DFT results

With DFT (PBEsol), we obtain for InGaN2 (P3m1) a lowest optical phonon frequency at Γ (imaginary shown as negative) of 105.8 cm^-1, an average κL at 300 K of 74.81 W m-1 K-1, a phonon thermal conductivity perpendicular to the c-axis at 300 K of 79.97 W m-1 K-1, a c-axis κ_lat at 300 K of 64.48 W m-1 K-1 and a directionally averaged lattice thermal conductivity at 300 K without isotope scattering of 78.36 W m-1 K-1.
Calculations on trigonal GeSi3 (P3m1) (-3% biaxial strain in the (0001) plane) with DFT (r2SCAN) yield a lattice parameter a of 3.750 angstrom, a c-axis lattice parameter of 6.454 angstrom, a theoretical density of 3.315 g/cm3, an average nearest-neighbor distance ⟨dNN⟩ of 2.326 angstrom, a shortest Ge–neighbor distance in the first coordination shell of 2.336 angstrom and a d_max from Ge to its first coordination shell of 2.400 angstrom.
Calculations on CsCl-type SrCd (+3.38% shear strain between [001] and [110]) with DFT (PBEsol) yield an intrinsic resistivity at 300 K of 20 μΩ·cm.
Calculations on Cr3Si-type Nb3Sb (at 9 GPa) with DFT (r2SCAN) (remark: doubtful) yield a mean density of states in a window of roughly ±0.2 eV centred on EF of 0.414 states/eV per atom.